First-principles data

Within DFT (r2SCAN), MoIr in P4/mmm is found to have an unscreened Drude plasma energy of 7.57 eV, a lowest principal unscreened plasma frequency of 7.06 eV, an energy of the lowest plasmon mode of 13.33 eV, a solar absorptance of an opaque sample of 33 %, a fraction of daylight transmitted by a 10-nm-thick film of 11 % and an energy width ΔE of the hyperbolic window of 0.00 eV.
Within DFT (r2SCAN), orthorhombic Au₂Zn in #71 is found to have a formation energy per atom of -0.17 eV per atom.
Within DFT (r2SCAN), MgBe2TeO6 in C2/c is found to have a volume of 10.1 A^3/atom.
Within r2SCAN+rVV10, orthorhombic H₂O (water) in #20 is found to have an electron effective mass for density of states calculations of 0.56 m0, an effective DOS Nc (T = 300 K) of 1e+19 per cm³, a CB1–CB2 separation of 2.88 eV, a mh* of 4.5 m0, a hole DOS effective mass of 4.9 m0 and a NV (300 K) of 2.8e+20 per cm³.
orthorhombic Y₂GaSbO₇ in #74 was studied in DFT (r2SCAN), where its bandgap pressure coefficient αP equals 37.8 meV/GPa, its calculated band gap volume deformation potential equals -7.25 eV, its calculated V(∂Eg^dir/∂V) equals -7.25 eV and its bulk modulus of elasticity equals 192 GPa.
triclinic C₁₀H₁₄N₃O₈P in #2 was studied in r2SCAN+rVV10, where its occupation n_2p per C atom equals 2.9, its carbon 2p band centre (filled states only, valence band top at zero) equals -4.74 eV, its occupation n_1s per H atom equals 0.6, its hydrogen 1s band centre (filled states only, valence band top at zero) equals -4.97 eV, its occupation n_3p per P atom equals 2.1 and its phosphorus 3p band centre (filled states only, valence band top at zero) equals -4.23 eV.
tetragonal Y₂Ag₃AuAl₄ in #115 was studied in DFT (r2SCAN), where its Fermi-level DOS projected onto Y 4d orbitals (per eV per Y atom) equals 0.95, its Fermi-level DOS projected onto Ag 4d orbitals (per eV per Ag atom) equals 0.071, its Fermi-level DOS projected onto Au 5d orbitals (per eV per Au atom) equals 0.12 and its Fermi-level DOS projected onto Al 3p orbitals (per eV per Al atom) equals 0.43.
Within r2SCAN+U, MnFe5(PO4)6 in P1 is found to have an on-site magnetic moment m_Mn of -3.27 Bohr magnetons.